Within rev-vdW-DF2, subsurface N_i in TiSi₂(111) (C54 phase, Si termination) (axes a < b < c, 1.5 N atoms/nm², most stable site 2.15 to 4.3 Å deep) (remark: the clean surface is partly reconstructed) is found to have a max. host atom displacement of 0.38 Å and a lattice distortion energy of the host of 0.75 eV.
Within r2SCAN-D4//ωB97X-D3(BJ), e + MnCl(CO) → Cl + Mn(CO)+ + 2e (dissociative ionization, gas phase) (remark: not checked against measurements) is found to have a minimum energy thermochemically required for the reaction at 0 K of 11.45 eV.
gaseous CdCl (name: cadmium monochloride) was studied in binary-encounter-Bethe (BEB) theory on Hartree-Fock orbitals with an ωB97M-V threshold (remark: not checked against measurements), where its σ_ion (total, electron impact, 10 eV) equals 0.201 Å², its σ_ion (total, electron impact, 12 eV) equals 0.630 Å², its σ_ion (total, electron impact, 15 eV) equals 1.90 Å², its σ_ion (total, electron impact, 20 eV) equals 3.56 Å², its σ_ion (total, electron impact, 30 eV) equals 5.74 Å² and its σ_ion (total, electron impact, 50 eV) equals 7.46 Å².
The reaction MoCl5 → MoCl4* + Cl* at a full inhibitor layer of 3-hexyne (bound by hexyne → C6H9* + ½ H2; 3.4 per nm²) on clean Co(0001) (in-plane cell area 1.47 nm², pressure of the gas 10 Pa) was studied in transition-state theory on r2SCAN+rVV10 (remark: not checked against measurements; a product has no bond to the surface, and might desorb; each molecule is taken to wait as the bound ion; from a constrained structure, not a true saddle; with estimated vibrations), where its log kb (base 10, backward reaction, s⁻¹) at 400 °C equals 9.2.
the gas-phase reaction Cr(PF3)4 → Cr(PF3)3 + PF3 was studied in a collision-limit estimate on ωB97M(2)//PBE0-D3(BJ) (remark: not checked against measurements; far from the other functionals; a ground state's spin is unsure), where its log10 of an upper bound on the high-pressure rate constant in s⁻¹ at 200 °C equals -4.4, its log10 of an upper bound on the high-pressure rate constant in s⁻¹ at 300 °C equals 0.1 and its log10 of an upper bound on the high-pressure rate constant in s⁻¹ at 400 °C equals 3.3.
t-Hf₀.₅Zr₀.₅O₂:Y (P42/nmc) with 12.5% Y on the cation sublattice and 3.12% charge-compensating V_O on the O sublattice (+2% biaxial strain relative to the polar phase's (001) plane, lowest-energy orientation for this phase, one Hf₁₄Zr₁₄Y₄O₆₂ SQS cell) was studied in r2SCAN+rVV10 (remark: the tetragonal cell is distorted, and is tetragonal only on average), where its ⟨Z*⟩ of Y equals 3.93 e, its ⟨Z*⟩ of Hf equals 5.16 e, its ⟨Z*⟩ of Zr equals 5.26 e and its ⟨Z*⟩ of O equals -2.61 e.
gaseous Rh(thd)(CO)⁻ (doublet, anion of: carbonyl(2,2,6,6-tetramethyl-3,5-heptanedionato)rhodium) was studied in ωB97X-D3(BJ), where its Hirshfeld charge of the rhodium atom equals -0.02 e, its Hirshfeld charge on the 2,2,6,6-tetramethyl-3,5-heptanedionato ligand equals -0.60 e, its charge on the carbonyl ligand from Hirshfeld population analysis equals -0.38 e, its integrated spin density on the Rh atom (Hirshfeld partitioning) equals 0.91, its Hirshfeld spin population on the 2,2,6,6-tetramethyl-3,5-heptanedionato ligand equals 0.06 and its Hirshfeld Nα − Nβ for the carbonyl ligand equals 0.03.
the Σ51 (117)[1-10] symmetric tilt grain boundary in fcc Cu was studied in r2SCAN meta-GGA (remark: this method missed its lab check), where its GBE equals 0.809 J m⁻² and its interfacial excess volume per unit area equals 0.26 Å.
Within transition-state theory on PBE0-D3(BJ) on r2SCAN+rVV10 geometries, one NO molecule in Si₃₆F₈O₆₈ model of FSG (SiOF) containing 7 atom % F (remark: not checked against measurements; the glass is a bond-switching model; the search can miss sites where the gas takes an electron or reacts; uncertain by an order of magnitude or more; a real film may be far more permeable; in some cells a lower path may be missing) is found to have a log₁₀[P/(mol m⁻¹ s⁻¹ Pa⁻¹)] for the dilute gas at 25 °C, 5-cell median of -24.1, a log₁₀[P/(mol m⁻¹ s⁻¹ Pa⁻¹)] for the dilute gas at 200 °C, 5-cell median of -20.8, a log₁₀[P/(mol m⁻¹ s⁻¹ Pa⁻¹)] for the dilute gas at 400 °C, 5-cell median of -19.0 and a log₁₀[P/(mol m⁻¹ s⁻¹ Pa⁻¹)] for the dilute gas at 900 °C, 5-cell median of -17.1.
Within r2SCAN meta-GGA, an O atom (bonded to 2 In and 2 Zn; 3.24 Å from the defect) at interstitial H (charge +1; as a hydroxyl; nearest metals Ga at 2.5 Å, Zn at 2.7 Å, Zn at 2.7 Å, In at 2.8 Å and Zn at 2.8 Å) in InGaZnO₄ (amorphous, quench rate = 3 K/ps) (remark: such values missed their lab check; a learned potential made the glass; the sign means little, as η is near 1) is found to have a ¹⁷O NMR quadrupolar coupling parameter C_Q of 1.31 MHz and a ηQ of 0.93.
C on Si's site next to a vacancy of Si in alpha-quartz SiO2 (P3221) (charge -3, spin 1/2, about C1 symmetry, nucleus: C with 3 O at 1.20 to 1.35 Å, part of the defect, 6.07 Å from the atom with the most spin) was studied in DD-PBE0 on HSE06 geometries (remark: HSE06, which gave the structure, may spread the hole too far), where its A_iso(¹³C) equals 0.00 MHz, its dipolar ¹³C hyperfine coupling constant T (A∥ = a_iso + 2T) equals 0.07 MHz and its N↑ − N↓ in the atom's Voronoi cell equals 0.000 electrons.
Within r2SCAN+rVV10, single Pt atom on freestanding graphene with a divacancy whose 4 edge carbons each bind a single H (transition-state structure for through-plane migration across the sheet) (remark: the highest hop lies on one face, not in the crossing) is found to have an out-of-plane distance from the center plane of the sheet of 1.71 Å, a net atomic charge of Pt from Bader analysis of 0.01 e, a local magnetic moment on the Pt atom from Hirshfeld partitioning of 0.00 μ_B, a M_tot of 0 μ_B, a r_min(Pt–C) of 1.97 Å and an energy cost of deforming the sheet of 1.30 eV.
Within r2SCAN meta-GGA, an ordered alloy with Zn on 1 of 16 Si sites in Si (Fd-3m) (neutral Si15Zn cell of symmetry F-43m, in shear on (111) along [11-2], other stresses relaxed) is found to have a ΔV/V0 at shear strain γ = 21% of -1.4 %, a ΔV/V0 at shear strain γ = 24.5% of -2.1 %, a ΔV/V0 at shear strain γ = 28% of -2.8 %, a ΔV/V0 at shear strain γ = 31.5% of -3.6 %, a ΔV/V0 at shear strain γ = 35% of -4.5 % and a ΔV/V0 at shear strain γ = 38.5% of -5.5 %.
the gas-phase dissociative electron attachment e⁻ + OSiMe3 → Si(O)Me2⁻ + CH3 (parent molecule: trimethylsiloxyl radical) was studied in r2SCAN-D4//ωB97X-D3(BJ) (remark: not checked against measurements), where its minimum energy thermochemically required for the reaction at 0 K equals 0.58 eV.
Within r2SCAN meta-GGA, Cᵢ migration in fcc Rh (path: the lowest for long-range travel) (remark: the same calculation in PBEsol missed its lab check) is found to have an activation volume for migration (positive when the barrier increases with pressure) of 2.9 Å3, a rate of change of the diffusion barrier with equibiaxial tensile strain in the (111) plane, lowest value over orientations of -236 meV/%, a strain derivative of the migration barrier for biaxial strain in the (111) plane (tensile positive), maximum over orientations of -19 meV/% and a strain sensitivity of the diffusion (migration) barrier, ∂Em/∂ε, uniaxial stress along [100], tension positive of -20 meV/%.
Within r2SCAN-D4//ωB97X-D3(BJ), e + PdF₃ → F + PdF₂+ + 2e (dissociative ionization, gas phase) (remark: not checked against measurements; a ground state's spin is unsure) is found to have a minimum energy thermochemically required for the reaction at 0 K of 13.44 eV.
Within RPBE on rescaled r2SCAN geometries, a free-standing (100) slab, 0.43 nm thick, of Mo₂N (I4₁/amd) (2 monolayers) (remark: this method missed its lab check on elements' work functions) is found to have a Φ of 3.92 eV.
An ordered monolayer of the phosphonic acid C6H7O3P (R-PO(OH)2 → RPO3H* + H*, R = phenyl, H* on a surface anion) on bare monoclinic ZrO2(-111) (2.25 molecules per nm², 1 per cell) was studied in rev-vdW-DF2 (remark: this kind of calculation missed its lab check; such changes were mostly too negative; protons moved, so the layer isn't quite the equation's product), where its work function change upon coating (vacuum level shift, no band bending) equals -1.23 eV.
Within rev-vdW-DF2, the surface reaction [Ni(CH₃C(O)CHC(CH₂)O)(acac)]_ad → [Ni(acac)]_ad + [CH₃C(O)CHC(CH₂)O]_ad on the (111) facet of Ni (acac: acetylacetonate) (remark: this method puts whole depositions too far uphill) is found to have a ΔrE for separately adsorbed species of 0.56 eV.
Within r2SCAN + spin-orbit coupling + Boltzmann transport with a constant mean free path, TlTe (I4/mcm) (relaxed using the r2SCAN functional) (remark: the same calculation in r2SCAN missed its lab check; without dispersion, so weakly bound layers or chains may lie too far apart; so anisotropic that a polycrystal's value can lie far from the mean) is found to have a 1/(e·abs(mean RH)) at 295 K of 0.318 ×10²² cm⁻³ and a Hall mobility per nm of mean free path at 295 K of 3.27 cm² V⁻¹ s⁻¹.
Within HSE06 (partly with r2SCAN force constants) + T-matrix, Cu on C's site in 4H-SiC (P63mc) (4H polytype, quasi-cubic (k) C site, neutral, 3 unpaired electrons) (remark: not checked against measurements; leaves out scattering by the defect's spin or reorientation; from a small supercell, whose images affect the defect strongly) is found to have a resonant frequency of phonon–defect scattering of 4.0 THz.
Within r2SCAN ΔSCF on r2SCAN+rVV10 geometries, a Cl atom (bonded to Hf; one of 4 alike) of intact adsorbed HfCl4 on AlN(10-10), with one F on each top Al and one H on each top N (adsorption density 1.08 nm⁻²) (remark: its lab check passed, but had no case like this) is found to have a Cl 2p3/2 core-level binding energy (CLBE, from the surface's pre-adsorption vacuum level, aligned to one measured peak) of 204.43 eV.
conversion of the ring species cyclo[CCCH₂CHCCHCH₂CH]* to cyclo[CCCH₂CHCCCH₂CH]* with release of H* onto Ir(111) was studied in harmonic transition-state theory on rev-vdW-DF2 (remark: this method missed its lab check on barriers), where its base-10 logarithm of the forward reaction rate constant in s⁻¹ at 200 °C equals 7.7, its base-10 logarithm of the forward reaction rate constant in s⁻¹ at 300 °C equals 8.6, its base-10 logarithm of the forward reaction rate constant in s⁻¹ at 400 °C equals 9.3 and its log10 of the reverse rate constant in s⁻¹ at 300 °C, per site at unit coverages equals 6.6.
Within rev-vdW-DF2, CH₃CH₂C bound to the silicon-terminated (101̄1) face of hexagonal-phase MoSi₂ (remark: this method missed its lab check) is found to have a reaction energy of formation from gaseous CH₄ and gaseous H₂ of 2.17 eV.